Q: What does SCAN+rVV10 give for the (110) facet of Ti-Mo compound TiMo3 (Fm-3m) (d_slab = 11.0 Å) (remark: doubtful)?
A: The near-Fermi-level density of states (DOS, window half-width ≈ 0.2 eV) is 0.859 states/eV per atom.

Q: What does DFT (LDA) give for the (100) facet of Ba-Mg-Zn-Ga compound BaMgZnGa2 (I-4m2) (d_slab = 9.1 Å)?
A: The near-Fermi-level density of states (DOS, window half-width ≈ 0.2 eV) is 0.571 states/eV per atom.

Q: What does GAM give for La3As2S (010) (Immm) (d_slab = 9.0 Å)?
A: The near-Fermi-level density of states (DOS, window half-width ≈ 0.2 eV) is 0.923 states/eV per atom.

Task: estimate the r2SCAN+rVV10 result for the (010) facet of NbFeGe (niobium iron germanide) (Pnma) (d_slab = 7.6 Å).
Answer: near-Fermi-level density of states (DOS, window half-width ≈ 0.2 eV) 0.579 states/eV per atom, spin polarization ratio near the Fermi energy -2.24 % and largest on-site spin moment 2.981 μB